DFT results

diamond (C), divacancy, charge -1, spin 1/2, about Cs symmetry, nucleus: C with 3 C at 1.50 Å, 2.64 Å from the atom with the most spin; r2SCAN on HSE06 geometries (remark: may be spin-contaminated; in a test radical the isotropic part was over 25% off the all-electron value); A_iso(¹³C): 258 MHz; axial component b of the carbon-13 hyperfine tensor (A∥ = a + 2b): 42.2 MHz
4H-SiC in P63mc, Mg on Si's site next to interstitial O, 4H polytype, charge +1, spin 1/2, on the quasi-cubic site of Si, about C1 symmetry, nucleus: C with 3 Si at 1.82 to 1.83 Å and 1 Mg at 2.02 Å, 3.52 Å from the atom with the most spin; HSE06; A_iso(¹³C): 8.21 MHz; axial component b of the carbon-13 hyperfine tensor (A∥ = a + 2b): 8.29 MHz; Voronoi atomic spin population ρ: 0.080 electrons; s-projected spin magnetization within the atom's PAW sphere: 0.003 electrons; p-orbital spin population in the atom's PAW sphere: 0.046 electrons